r2SCAN+U predicts that Mn3ReO6 (P1) has a magnetic moment per atom of 0.10 Bohr magnetons per atom.
DFT-r2SCAN gives Pd12CuAu3 (P4/mmm) a mean Bader atomic volume of palladium of 15.1 Å3, a mean Bader atomic volume of copper of 11.2 Å3 and a mean Bader atomic volume of gold of 17.1 Å3.